formula & symmetry & case & functional & remark & axial ⁶¹Ni hyperfine coupling b (A∥ = a + 2b) [MHz] \\
\hline
monoclinic HfO2 & P21/c & Ni on Hf's site, charge 0, spin 1, about C1 symmetry, nucleus: Ni with 6 O at 1.86 to 2.18 Å, part of the defect and with the most spin & r2SCAN on HSE06 geometries & transition-metal guests' couplings missed their lab check; the ground state is unsure; the orbital term is left out, and may be large & -32.1 \\
4H-SiC & - & Ni_Si, 4H polytype, charge 0, spin 1, on the hexagonal site of Si, about Cs symmetry, nucleus: Ni with 4 C at 1.95 to 1.97 Å, part of the defect and with the most spin & r2SCAN on HSE06 geometries & transition-metal guests' couplings missed their lab check; the orbital term is left out, and may be large & -20.1 \\